Simulation summary

compound, case, theory, remark, mean energy of the lowest majority-spin W d level in the conduction band above the valence band edge [eV], "bottom of the lowest W d level in the majority-spin channel of the conduction band, relative to the valence band maximum [eV]", "E_top(lowest majority-spin W d, CB) − E_VBM [eV]", electron filling of the lowest-lying majority-spin tungsten d level within the conduction band [%], fraction on W of the lowest W d level in the majority-spin conduction band [%]
InGaZnO₄ (space group R3m) with 6.25% W substitution on the Ga sublattice (7.7×10²⁰ cm⁻³), "Ga and Zn separated into different layers, periodic neutral dopants, undoped r2SCAN lattice parameters, site sym. 3m, w/o SOC", LAK on r2SCAN geometries, "not checked against measurements; another form is close in energy, and other methods may prefer it", 2.24, 2.24, 2.24, 100, 71